{"formula": "Bi2O2S", "sg": "Pnnm", "case": "(100) surface, 3.8 Å film", "xc": "r2SCAN meta-GGA", "computed smallest valence-to-conduction band gap at the same k-point [eV]": 2.030}